{"compound": "Sr4CdS5", "space_group": "I4/m", "method": "MS-PBEl", "remark": "doubtful: it includes the strain energy of another functional's geometry", "heat of formation [eV/atom]": -1.83}
{"compound": "A15 V₃Pd", "space_group": "Pm-3n", "method": "RPA@r2SCAN", "heat of formation [eV/atom]": -0.17}
{"compound": "C₈H₆I₂N₂", "space_group": "Pca2₁", "method": "rVV10", "heat of formation [eV/atom]": -0.07}
{"compound": "SrAg₂Te₂", "space_group": "I4/mmm", "method": "PBEsol", "heat of formation [eV/atom]": -0.66}
{"compound": "MgHgCdS3", "space_group": "P3m1", "method": "PET-MAD-S 1.6+D3(BJ) (machine-learned potential)", "heat of formation [eV/atom]": -0.94}
{"compound": "MgBeZn₂Se₄", "space_group": "I-42m", "method": "HSE06", "heat of formation [eV/atom]": -1.01}
{"compound": "Nb₅P", "space_group": "Cmmm", "method": "PBEsol", "heat of formation [eV/atom]": -0.27}
{"compound": "NaLi₂Rh₃S₆", "space_group": "R-3", "method": "PBEsol", "heat of formation [eV/atom]": -0.85}